DFT results

r2SCAN run on amorphous InGaZnO4 of low density (5.24 g/cm³), O atom (bonded to 1 In and 2 Zn; 3.96 Å from the defect) at interstitial H (charge -1; as a hydroxyl; nearest metals Zn at 2.4 Å, Zn at 2.5 Å, Zn at 2.6 Å, In at 3.1 Å and Ga at 3.3 Å) (remark: such values missed their lab check; a learned potential made the glass; metals trap two of the electrons, and in HSE06 such forms are almost never as stable as charge +1; includes a lasting rearrangement of the glass) finished: ¹⁷O quadrupole coupling C_Q (eQV_zz/h) = 4.93 MHz, asymmetry parameter of the nuclear quadrupole interaction = 0.22